formula & space group & case & theory & remark & result \\
\hline
monoclinic Ni$_3$Te$_2$Se$_4$(100) & C2/m & top layer Te, then Ni & r2SCAN & - & surface formation energy 0.3 J m-2 \\
monoclinic MnTaS$_4$ & C2/m & - & r²SCAN+rVV10 & - & layer height h from lowest to highest nucleus 2.85 angstrom; lattice strain on going from bulk to free-standing monolayer 0.0 %; layer-to-layer distance in the crystal 5.74 angstrom; shortest interlayer contact 3.51 angstrom \\
monoclinic C$_{22}$H$_{14}$ & P2$_1$ & B$_{\mathrm{C}}$ center, 2a site at x = 0.18, y = 0.66, z = 0.23, in equilibrium with the competing phases the host would decompose into & r²SCAN+rVV10 with HSE06 band edges & - & defect formation energy at mid-gap 1.33 eV \\
orthorhombic K$_3$ErSi$_3$O$_8$(OH)$_2$ & Pnma & V$_{\mathrm{K}}$ center, 8d site (0.14, 0.02, 0.41), growth conditions most favorable to the defect & r²SCAN with HSE06 band edges & further charges may be stable & defect formation energy at the valence band maximum (q = 0) 1.55 eV; defect formation energy at the valence band maximum (q = -1) 3.27 eV \\
tetragonal ZnBeGe$_2$N$_4$ & I$\bar{4}$ & V$_{\mathrm{Zn}}$ center & r²SCAN with HSE06 band edges & - & PL FWHM (300 K, electron capture, initial charge -1) 0.51 eV \\
rhombohedral Fe$_3$CoSi$_4$(11$\bar{2}$0) & R3 & top layer Si, then FeSi & r2SCAN & - & workfunction 5.0 eV \\
TiP-type ZrAs(10$\bar{1}$1) & - & top layer half a layer of As, then As and Zr & r2SCAN & - & workfunction 4.3 eV \\
Ba2Ta6O15(TeO3)2 & C2/m & Ba migration by the vacancy mechanism, charge: 2, path: the easiest & r²SCAN on a learned potential's paths & - & migration energy ΔE$_m$ 2.79 eV \\